First-principles data

compound  space group  functional  r2SCAN-calculated gap in the absence of spin-orbit effects [eV]
Tl2GeOS2  P-1  r²SCAN  2.40
SrLa2Br8  C2/m  r²SCAN  3.50
CaAgF3  Cmmm  r²SCAN  2.10
AgSiBO4  I-4  r²SCAN  3.08
C21H21ClO3Sn  R3  r²SCAN  3.59
YAgSe2  Cm  r²SCAN  1.06
Na3LiZr3Se8  R-3m  r²SCAN  0.74
C4H4ClN3  Cmce  r²SCAN  2.57
PSF3  P21/c  r²SCAN  5.46
Rb2SiSe3  C2/m  r²SCAN  2.39
Rb2KScI6  Fm-3m  r²SCAN  2.71
Cs3Tl3SrBr8  R-3m  r²SCAN  3.96
RbPbVS4  P21/m  r²SCAN  1.78
PtSeBr2  P-1  r²SCAN  1.28
SrIn2TiF8  P2/m  r²SCAN  1.26
KLaGeSe4  P21  r²SCAN  2.03